First-principles data

* a W vacancy near the interface of amorphous HfO2 on monolayer WSe2, 3.2 Å into the monolayer WSe2 from interface 2, at a site bonded to 6 Se: r2SCAN+rVV10 (remark: one site in one model; the carrier is trapped on other atoms nearby; the same calculation in HSE06 missed its lab check) (0/-1) charge transition level above the VBM of monolayer WSe2 0.17 eV
* near-interface V_Se in a-Al2O3/1L WSe2, 1L-WSe2 side of interface 1, defect-interface separation 1.6 Å: TASK (remark: one site in one model; one charge is only metastable; includes a wider rearrangement of the stack; the same calculation in HSE06 missed its lab check) (-1/-2) charge transition level above the VBM of monolayer WSe2 1.87 eV